Computed values

Within r2SCAN with HSE06 band edges, a Co_Y center in monoclinic YAl3N4 [Cm, #8] (chemically ordered alloy, growth conditions giving the lowest formation energy, Δμ(Co) = 0 eV, Δμ(Y) = -2.89 eV with respect to elemental Co and Y) (remark: the host itself is unstable; the chemical potentials are unsure; an unsure finite-size correction; not checked against measurements) is found to have a formation energy with Fermi level at valence band top (charge +4) of -0.97 eV.
Within r2SCAN with HSE06 band edges, Ta on Zr's site in Pb2ZrTiO6 [R3m] (in the growth that favours it most, with chemical potentials relative to the elements of -5.25 eV for Ta and -6.26 eV for Zr) (remark: not checked against measurements) is found to have a formation energy with Fermi level at valence band top (charge +1) of -2.30 eV and a formation energy with Fermi level in mid gap of -0.36 eV.
A Ta_Y center in rhombohedral YOF [R-3m, #166] (at the chemical-potential limit giving the lowest formation energy, Δμ(Ta) = 0 eV, Δμ(Y) = -3.03 eV (elemental references)) was studied in r2SCAN with HSE06 band edges (remark: an unsure finite-size correction; not checked against measurements), where its formation energy with Fermi level at valence band top (charge -4) equals 28.11 eV.
Ba on Y's site in cubic Y2O3 [Ia-3] (on the 8a site with 6 O neighbours at a mean 2.28 Å, in the growth that favours it most, with chemical potentials relative to the elements of -4.62 eV for Ba and -8.04 eV for Y) was studied in r2SCAN with HSE06 band edges (remark: not converged with the cell's size; not checked against measurements), where its formation energy with Fermi level at valence band top (charge -1) equals 3.50 eV and its formation energy with Fermi level in mid gap equals 0.67 eV.
A S_As center in cubic AlAs (at the chemical-potential limit giving the lowest formation energy, Δμ(S) = -2.07 eV, Δμ(As) = -1.25 eV (elemental references)) was studied in r2SCAN with HSE06 band edges + a hydrogenic model with r2SCAN's band mass (remark: not checked against measurements), where its formation energy with Fermi level at valence band top (charge 0) equals 1.26 eV.
Within r2SCAN with HSE06 band edges, a Be_In center in rhombohedral ZnInGaO4 [R3m, #160] (at the chemical-potential limit giving the lowest formation energy, Δμ(Be) = -4.85 eV, Δμ(In) = -2.98 eV (elemental references)) (remark: not checked against measurements) is found to have a formation energy with Fermi level at valence band top (charge +3) of 1.86 eV, a formation energy with Fermi level at valence band top (charge +2) of 2.04 eV, a formation energy with Fermi level at valence band top (charge +1) of 2.92 eV, a formation energy with Fermi level at valence band top (charge -1) of 4.70 eV and a formation energy with Fermi level in mid gap of 3.19 eV.
Within r2SCAN+rVV10 with HSE06 band edges, Rh on In's site in zinc-blende InAs [F-43m] (in the growth that favours it most, with chemical potentials relative to the elements of -0.82 eV for Rh and -0.27 eV for In) (remark: not checked against measurements) is found to have a formation energy with Fermi level at valence band top (charge -1) of 3.31 eV.
Within r2SCAN with HSE06 band edges, Y on Ti's site in tetragonal PbTiO3 [P4mm] (in the growth that favours it most, with chemical potentials relative to the elements of -8.22 eV for Y and -8.05 eV for Ti) (remark: not checked against measurements) is found to have a formation energy with Fermi level at valence band top (charge -1) of 2.01 eV and a formation energy with Fermi level in mid gap of 0.48 eV.
Within HSE, a Ta_i center in monoclinic ScAl7N8 [Cm, #8] (chemically ordered alloy, elemental reservoirs (Δμ_i = 0 for all species)) (remark: a lower state may be missing; a hybrid suits this metal reservoir poorly; not checked against measurements) is found to have a formation energy with Fermi level at valence band top (charge 0) of 9.48 eV and a formation energy with Fermi level at valence band top (charge -2) of 18.58 eV.
Within r2SCAN+rVV10 with HSE06 band edges, interstitial Al in GeAsSe [Pnna] (in the growth that favours it most, with chemical potentials relative to the elements of -1.73 eV for Al) (remark: a lower state may be missing; an unsure finite-size correction; not checked against measurements) is found to have a formation energy with Fermi level at valence band top (charge +3) of -0.14 eV.
A Mg_i center in tetragonal Al2SbAs [P-4m2, #115] (chemically ordered alloy, growth conditions giving the lowest formation energy, Δμ(Mg) = -0.5 eV with respect to elemental Mg) was studied in r2SCAN+rVV10 with HSE06 band edges (remark: a lower state may be missing; not checked against measurements), where its formation energy with Fermi level at valence band top (charge +2) equals -0.13 eV, its formation energy with Fermi level at valence band top (charge +1) equals 1.06 eV and its formation energy with Fermi level in mid gap equals 1.21 eV.
Within r2SCAN with HSE06 band edges + a polaron self-interaction correction, a B_Sc center in cubic Sc2O3 (24d Wyckoff site, 6 O neighbors at an average of 2.12 Å, most favourable growth conditions, Δμ_B = -0.15 eV and Δμ_Sc = -3.1 eV relative to the elemental phases) (remark: not checked against measurements) is found to have a formation energy with Fermi level at valence band top (charge +1) of 1.00 eV.
Within r2SCAN+rVV10 with HSE06 band edges, a N_P center in cubic In4AsP3 [P-43m, #215] (chemically ordered alloy, growth conditions giving the lowest formation energy, Δμ(N) = -1.03 eV, Δμ(P) = -0.7 eV with respect to elemental N and P) (remark: the defect may not keep this charge in a larger cell; not checked against measurements) is found to have a formation energy with Fermi level at valence band top (charge -1) of 3.64 eV.
Ru on W's site in 2H-WS2 [P63/mmc] (with the pure elements as reservoirs) was studied in HSE (remark: a lower state may be missing; a hybrid suits this metal reservoir poorly; not checked against measurements), where its formation energy with Fermi level at valence band top (charge -1) equals 4.04 eV.
A Bi_Si center in alpha-Si3N4 (at the 6c position, 4 × N at ⟨d⟩ = 1.74 Å, under the growth limit most favourable to the dopant (Δμ_Bi = 0 eV, Δμ_Si = -1.6 eV, zero = pure element)) was studied in r2SCAN with HSE06 band edges (remark: not converged with the cell's size; an unsure finite-size correction; not checked against measurements), where its formation energy with Fermi level at valence band top (charge -3) equals 19.78 eV and its formation energy with Fermi level at valence band top (charge -4) equals 25.78 eV.
Within r2SCAN with HSE06 band edges, a Ge_Hf center in triclinic HfZrO4 [P-1, #2] (chemically ordered alloy, growth conditions giving the lowest formation energy, Δμ(Ge) = -3.38 eV, Δμ(Hf) = -9.21 eV with respect to elemental Ge and Hf) (remark: not checked against measurements) is found to have a formation energy with Fermi level at valence band top (charge +2) of -0.09 eV, a formation energy with Fermi level at valence band top (charge 0) of 1.37 eV, a formation energy with Fermi level at valence band top (charge -1) of 5.32 eV, a formation energy with Fermi level at valence band top (charge -2) of 8.82 eV and a formation energy with Fermi level in mid gap of 1.37 eV.
A Sn_Pb center in orthorhombic PbZrO3 [Pbam, #55] (on the 4g site with 4 O neighbours at a mean 2.50 Å, in the growth that favours it most, with chemical potentials relative to the elements of -0.8 eV for Sn and 0 eV for Pb) was studied in r2SCAN with HSE06 band edges (remark: not checked against measurements), where its formation energy with Fermi level at valence band top (charge +2) equals -1.70 eV, its formation energy with Fermi level at valence band top (charge +1) equals -0.12 eV, its formation energy with Fermi level at valence band top (charge 0) equals 1.07 eV, its formation energy with Fermi level at valence band top (charge -1) equals 5.11 eV, its formation energy with Fermi level at valence band top (charge -2) equals 8.51 eV and its formation energy with Fermi level in mid gap equals 1.07 eV.
A S_O center in cassiterite (SnO2) (at the chemical-potential limit giving the lowest formation energy, Δμ(S) = -0.5 eV, Δμ(O) = -2.57 eV (elemental references)) was studied in r2SCAN with HSE06 band edges (remark: not checked against measurements), where its formation energy with Fermi level at valence band top (charge +2) equals 0.10 eV, its formation energy with Fermi level at valence band top (charge +1) equals 1.18 eV, its formation energy with Fermi level at valence band top (charge 0) equals 2.37 eV and its formation energy with Fermi level in mid gap equals 2.37 eV.
Within r2SCAN with HSE06 band edges, a Sb_Cd center in hawleyite (CdS) (at the chemical-potential limit giving the lowest formation energy, Δμ(Sb) = 0 eV, Δμ(Cd) = -1.11 eV (elemental references)) (remark: not checked against measurements) is found to have a formation energy with Fermi level at valence band top (charge +2) of -0.78 eV, a formation energy with Fermi level at valence band top (charge +1) of -0.32 eV and a formation energy with Fermi level in mid gap of 0.74 eV.
Within r2SCAN with HSE06 band edges, Mn on C's site in C [Fd-3m] (in the growth that favours it most, with chemical potentials relative to the elements of -0.31 eV for Mn and 0.12 eV for C) (remark: not converged with the cell's size; not checked against measurements) is found to have a formation energy with Fermi level at valence band top (charge +1) of 5.88 eV, a formation energy with Fermi level at valence band top (charge 0) of 7.47 eV, a formation energy with Fermi level at valence band top (charge -1) of 10.60 eV, a formation energy with Fermi level at valence band top (charge -2) of 16.74 eV and a formation energy with Fermi level in mid gap of 7.47 eV.
Within r2SCAN with HSE06 band edges, K on Ga's site in β-Ga2O3 [C2/m] (on the 4i site with 6 O neighbours at a mean 2.00 Å, in the growth that favours it most, with chemical potentials relative to the elements of -2.65 eV for K and -3.57 eV for Ga) (remark: a lower state may be missing; not converged with the cell's size; not checked against measurements) is found to have a formation energy with Fermi level at valence band top (charge -2) of 9.49 eV and a formation energy with Fermi level in mid gap of 5.30 eV.
A Ru_Be center in wurtzite BeO (μ_i = μ_i(pure element) for every species) was studied in HSE (remark: a hybrid suits this metal reservoir poorly; not checked against measurements), where its formation energy with Fermi level at valence band top (charge -1) equals 14.42 eV, its formation energy with Fermi level at valence band top (charge -2) equals 22.14 eV, its formation energy with Fermi level at valence band top (charge -3) equals 30.15 eV and its formation energy with Fermi level at valence band top (charge -4) equals 38.85 eV.
A Cu_i center in tetragonal GeSi3 [P-4m2, #115] (chemically ordered alloy, growth conditions giving the lowest formation energy, Δμ(Cu) = -0.1 eV with respect to elemental Cu) was studied in r2SCAN with HSE06 band edges (remark: a lower state may be missing; not checked against measurements), where its formation energy with Fermi level at valence band top (charge +1) equals 1.14 eV, its formation energy with Fermi level at valence band top (charge 0) equals 1.91 eV and its formation energy with Fermi level in mid gap equals 1.60 eV.
A La_Zr center in m-ZrO2 (at the chemical-potential limit giving the lowest formation energy, Δμ(La) = -8 eV, Δμ(Zr) = -9.04 eV (elemental references)) was studied in r2SCAN with HSE06 band edges (remark: not checked against measurements), where its formation energy with Fermi level at valence band top (charge +1) equals 2.09 eV, its formation energy with Fermi level at valence band top (charge -1) equals 3.80 eV and its formation energy with Fermi level in mid gap equals 1.20 eV.